tetragonal BaBiO2Br (P4/mmm)
functional: r2SCAN+rVV10
formation energy per atom: -2.06 eV/atom

rhombohedral Li3CuF6 (R3)
functional: r2SCAN meta-GGA
formation energy per atom: -2.60 eV/atom

tetragonal Li2NiAuO4 (I4/mmm)
functional: r2SCAN+U
formation energy per atom: -1.10 eV/atom

MnBe2 (P63/mmc), no spin
functional: r2SCAN meta-GGA
formation energy per atom: -0.10 eV/atom

monoclinic TlSnF3 (Pc)
functional: r2SCAN+rVV10
formation energy per atom: -2.25 eV/atom

monoclinic Co2FeO3F (C2/m)
functional: r2SCAN+U+rVV10
formation energy per atom: -1.59 eV/atom

Sn9Si16O30S20 (Cm)
functional: r2SCAN+rVV10
formation energy per atom: -2.00 eV/atom

orthorhombic KAgBr3 (Pnma)
functional: r2SCAN+rVV10
formation energy per atom: -1.01 eV/atom

cubic K2LiIrO6 (Fm-3m)
functional: r2SCAN meta-GGA
formation energy per atom: -1.15 eV/atom

NaFeC2 (Amm2)
functional: r2SCAN meta-GGA
formation energy per atom: 0.44 eV/atom

monoclinic Co4S15 (Pm)
functional: r2SCAN+rVV10
formation energy per atom: -0.29 eV/atom

hexagonal CsI (P63/mmc)
functional: DFT (PBE)
formation energy per atom: -1.46 eV/atom
observed: CsI (cubic, Pm-3m): formation enthalpy -349 kJ/mol

hexagonal GaAlSiO4 (P63)
functional: DFT (PBE)
formation energy per atom: -2.38 eV/atom

orthorhombic ZrAs2 (Pnma)
functional: DFT (PBE)
formation energy per atom: -0.86 eV/atom

tetragonal Fe2TeO6 (P42/mnm)
functional: DFT (PBE)
formation energy per atom: -1.09 eV/atom

In2ZrF6 (I41)
functional: DFT (PBE)
formation energy per atom: -2.80 eV/atom

triclinic Ir3Te2I5 (P-1)
functional: r2SCAN+rVV10
formation energy per atom: -0.19 eV/atom

NaAlS2 (I-42d)
functional: r2SCAN+rVV10
formation energy per atom: -1.43 eV/atom

orthorhombic Pd2Au7P (Cmmm), ISPIN = 1
functional: r2SCAN meta-GGA
formation energy per atom: -0.07 eV/atom

cubic Cs2AuCrCl6 (Fm-3m)
functional: r2SCAN+U+rVV10
formation energy per atom: -1.54 eV/atom

cubic Rb2AgGaBr6 (Fm-3m)
functional: HSEsol
formation energy per atom: -1.21 eV/atom

orthorhombic Cs2Hg3Se4 (Ibam)
functional: r2SCAN+rVV10
formation energy per atom: -0.75 eV/atom

triclinic Li3Co2O5 (P-1)
functional: r2SCAN+U
formation energy per atom: -1.65 eV/atom

CaVO2(SO3) (P-1)
functional: r2SCAN meta-GGA
formation energy per atom: -2.28 eV/atom